{"formula": "SnS-type monolayer SnGeTe₂ with Ge and Te in the upper half and Sn and Te in the lower half", "case": "in a form that is relaxed from a start with the two planes slid opposite ways, and the metals close together between the chalcogens, on the polar form's lattice", "xc": "r²SCAN+rVV10", "remark": "not checked against measurements", "relative energy E_rel with the polar configuration as reference [meV per 4-atom cell]": -0.48}
{"formula": "monolayer of SnSe isostructural with SnS", "case": "at -2% strain along the armchair axis with the other axis held, in a form that is relaxed from a start with the two planes slid opposite ways, and the metals close together between the chalcogens, on the polar form's lattice", "xc": "GGA-PBEsol", "remark": "not checked against measurements; it has no polar well", "relative energy E_rel with the polar configuration as reference [meV per 4-atom cell]": 354.93}
{"formula": "SnS-type monolayer of Si₂STe (Si and S above, Si and Te below)", "case": "most stable candidate from a 2x2 search, polar-phase cell, SG P1", "xc": "r²SCAN+rVV10", "remark": "not checked against measurements; the gap closes away from the polar form, so it's sensitive to the k-mesh; only roughly relaxed, and may have returned to the polar or another known form", "relative energy E_rel with the polar configuration as reference [meV per 4-atom cell]": -851.00}
{"formula": "SnS-type monolayer SnGeS₂ with Ge and S in the upper half and Sn and S in the lower half", "case": "with the polar displacement along the diagonal, on its own relaxed lattice", "xc": "r²SCAN", "remark": "not checked against measurements", "relative energy E_rel with the polar configuration as reference [meV per 4-atom cell]": 108.85}
{"formula": "an SnS-type monolayer of Ge2STe (Ge and S above, Ge and Te below)", "case": "in a form with no polar shift, on its own relaxed lattice", "xc": "LDA", "remark": "not checked against measurements; the gap closes away from the polar form, so it's sensitive to the k-mesh", "relative energy E_rel with the polar configuration as reference [meV per 4-atom cell]": 90.12}
{"formula": "SnS-type monolayer SnSiSe₂ with Si and Se in the upper half and Sn and Se in the lower half", "case": "off-centring reoriented along the zigzag axis, fixed polar-form cell", "xc": "r²SCAN+rVV10", "remark": "not checked against measurements; the gap closes away from the polar form, so it's sensitive to the k-mesh", "relative energy E_rel with the polar configuration as reference [meV per 4-atom cell]": 655.56}
{"formula": "an SnS-type monolayer of PbGeSSe (Ge and Se above, Pb and S below)", "case": "second-lowest form kept from a search in a 2×2 cell, on the polar form's lattice, space group Cmm2", "xc": "r²SCAN+rVV10", "remark": "not checked against measurements; only roughly relaxed, and may have returned to the polar or another known form", "relative energy E_rel with the polar configuration as reference [meV per 4-atom cell]": 19.00, "magnitude of ΔV across it [V]": 1.29, "vertical centre-to-centre distance between the highest and lowest atoms [Å]": 2.74}
{"formula": "SnS-type monolayer PbSnTe₂ with Sn and Te in the upper half and Pb and Te in the lower half", "case": "paraelectric phase, on the ferroelectric lattice", "xc": "r²SCAN", "remark": "not checked against measurements", "relative energy E_rel with the polar configuration as reference [meV per 4-atom cell]": 14.72}
{"formula": "SnS-type PbSnSeTe monolayer with an upper Sn–Se sublayer and a lower Pb–Te sublayer", "case": "undistorted form, lattice and atoms fully relaxed", "xc": "r²SCAN", "remark": "not checked against measurements", "relative energy E_rel with the polar configuration as reference [meV per 4-atom cell]": 101.60}
{"formula": "monolayer of GeTe isostructural with SnS", "case": "paraelectric phase, on the ferroelectric lattice", "xc": "LDA", "remark": "not checked against measurements; the gap closes, so it's sensitive to the k-mesh", "relative energy E_rel with the polar configuration as reference [meV per 4-atom cell]": 11.94}
{"formula": "monolayer of SnTe isostructural with SnS", "case": "at -4% biaxial strain, in a form that is relaxed from a start with the two planes slid opposite ways, and the metals close together between the chalcogens, on the polar form's lattice", "xc": "GGA-PBEsol", "remark": "not checked against measurements; it has no polar well", "relative energy E_rel with the polar configuration as reference [meV per 4-atom cell]": 115.90}
{"formula": "SnS-type monolayer of Si₂SeTe (Si and Se above, Si and Te below)", "case": "lowest form kept from a search in a 3×1 cell, on the polar form's lattice, space group Pm", "xc": "r²SCAN+rVV10", "remark": "not checked against measurements; the gap closes away from the polar form, so it's sensitive to the k-mesh; only roughly relaxed, and may have returned to the polar or another known form", "relative energy E_rel with the polar configuration as reference [meV per 4-atom cell]": -155.00}
{"formula": "SnS-type monolayer of Si₂SSe (Si and S above, Si and Se below)", "case": "paraelectric phase, on the ferroelectric lattice", "xc": "LDA", "remark": "not checked against measurements; the gap closes away from the polar form, so it's sensitive to the k-mesh; the gap closes, so it's sensitive to the k-mesh", "relative energy E_rel with the polar configuration as reference [meV per 4-atom cell]": 187.63}
{"formula": "SnS-type monolayer of Pb₂STe (Pb and S above, Pb and Te below)", "case": "off-centring reoriented along the zigzag axis, fixed polar-form cell", "xc": "LDA", "remark": "not checked against measurements", "relative energy E_rel with the polar configuration as reference [meV per 4-atom cell]": 17.86}